DFT results

Within DFT-LDA, a slab cut parallel to the (10-10) plane of TiCr2 (thickness ≈ 8 Å, Mo substituted for the outermost Cr) is found to have a work function of 4.19 eV.
A (110)-oriented surface of La2Ni (space group C2/m) (14.0 Å slab) was studied in DFT (r2SCAN) (remark: doubtful: the cells may differ in a second way, such as a distortion that only some of them made, so their differences needn't come from the stated change), where its work function equals 2.75 eV.
The (100) surface of Mo6Ag (space group Fmmm) (7.8 Å film) was studied in optPBE-vdW, where its work function equals 4.25 eV.
Within hybrid DFT (HSE06), a slab cut parallel to the (11-20) plane of CuO2Br (about 9 Å thick, orientation given in the ordered crystal's axes, with silver in place of the outermost copper) is found to have a work function of 5.81 eV.
A (100)-oriented surface of Ti8In (space group I4/mmm) (4.4 Å slab) was studied in DFT (r2SCAN), where its work function equals 3.44 eV.
A (010)-oriented surface of ScInN2 (space group Pmma) (8.1 Å slab) was studied in DFT (PBEsol), where its work function equals 3.77 eV.
The (0001) surface of YZr3 (space group P63/mmc) (7.8 Å film) was studied in DFT (PBEsol), where its work function equals 4.03 eV.
The (11-20) surface of δ-Al3Ni2 (space group P-3m1) (4.0 Å film) was studied in DFT-LDA, where its work function equals 4.77 eV.
A (110)-oriented surface of BaAu2 (space group I41/amd) (9.4 Å slab) was studied in r²SCAN+SOC, where its work function equals 2.72 eV.
A (010)-oriented surface of Y6Rh5Cu (space group Cmmm) (7.2 Å slab) was studied in r²SCAN+SOC, where its work function equals 3.55 eV.
Within MS-PBEl, a (10-10)-oriented surface of HfNb2C3 (space group P-3m1) (8.3 Å slab) is found to have a work function of 4.08 eV.
Within hybrid DFT (HSE06), a slab cut parallel to the (0001) plane of Mg6Ir2Rh (~8 Å thick, indexed on the ordered crystal's axes) is found to have a work function of 3.24 eV.
The (101) surface of Mg2Pt4Pd2B (space group I4/mmm) (4.6 Å film) was studied in r²SCAN+rVV10, where its work function equals 5.33 eV.
Within WC, a (100)-oriented surface of Pb4S3Se (space group Pmmn) (6.3 Å slab) is found to have a work function of 4.15 eV.
A (010)-oriented surface of Ba2Cu3O5 (space group Immm) (7.9 Å slab) was studied in r²SCAN+rVV10, where its work function equals 3.88 eV.
A (100)-oriented surface of LuPd2Si (space group Pnma) (10.7 Å slab) was studied in DFT (PBEsol), where its work function equals 4.61 eV.
A (100) film of HfGeTe (about 10 Å thick, with Sn for the outermost Ge) was studied in vdW-DF3-opt2, where its work function equals 4.47 eV.
Within DFT (r2SCAN), the (001) surface of FeRh2Al8 (space group Immm) (10.7 Å film) (remark: not the ground state; doubtful: the k-mesh, or the interpolation on it, may be too coarse) is found to have a work function of 4.60 eV.
A (001)-oriented surface of ScNi8P2 (space group C2/m) (6.7 Å slab) was studied in r²SCAN+rVV10, where its work function equals 4.69 eV.
A (101)-oriented surface of Ti3Ru2Pt (space group P4/mmm) (8.8 Å slab) was studied in DFT (PBEsol), where its work function equals 3.80 eV.
The (110) surface of CaIr2Sn2 (space group P4/nmm) (8.7 Å film) was studied in r²SCAN+rVV10, where its work function equals 4.30 eV.
Within hybrid DFT (HSE06), a (100)-oriented surface of YTi2Co2 (space group I4/mmm) (4.1 Å slab) is found to have a work function of 2.59 eV.
A (100)-oriented surface of CaLa2Ni2 (space group Cmmm) (6.2 Å slab) was studied in hybrid DFT (HSE06), where its work function equals 2.77 eV.
A (10-10)-oriented surface of IrNi5 (space group P-62m) (3.8 Å slab) was studied in DFT-LDA, where its work function equals 4.64 eV.
A (100)-oriented surface of Sr2NiO3Cl (space group P4/nmm) (5.7 Å slab) was studied in HISS (remark: doubtful), where its work function equals 5.28 eV.
The (110) surface of TiMo2Al (space group F-43m) (11.0 Å film) was studied in DFT (r2SCAN), where its work function equals 4.53 eV.
Within vdW-DF3-opt1, a slab cut parallel to the (110) plane of NbPd2 (thickness ≈ 9 Å, Ti substituted for the outermost Nb) is found to have a work function of 4.74 eV.
Within SCAN+rVV10, a (100)-oriented surface of YPd2Ge2 (space group I4/mmm) (8.4 Å slab) is found to have a work function of 4.44 eV.
The (100) surface of LaPdSb2 (space group P4/nmm) (8.9 Å film) was studied in HSEsol, where its work function equals 3.85 eV.
A (001) film of Ba3Au2Ge4 (about 9 Å thick (on the ordered crystal's own axes), with Sr for the outermost Ba) was studied in rev-vdW-DF2, where its work function equals 3.77 eV.
A (010)-oriented surface of Hf2Ti3Ge4 (space group P21/c) (6.8 Å slab) was studied in r²SCAN+SOC, where its work function equals 3.40 eV.
Within DFT (r2SCAN), a slab cut parallel to the (100) plane of Ca2Au2Zn (~11 Å thick, indexed on the ordered crystal's axes) is found to have a work function of 2.79 eV.